Cu(111) (clean surface), surface Cu atom (bonded to 9 Cu, and to Ga and I of the adsorbate; level with the adsorbate-free surface's top heavy atom) beside reacted GaI3 (split into GaI (on Cu) and 2 × I (on Cu)), adsorbed at an areal density of 1.14/nm² by r²SCAN+rVV10 (remark: other products may be lower) → shortest Cu-Cu bond distance 2.49 angstrom, upper end of the Cu–Cu bond-length range 2.55 angstrom, Cu(surface)-Ga(adsorbate) bond distance 2.76 angstrom, Cu(surface)-I(adsorbate) bond distance 2.84 angstrom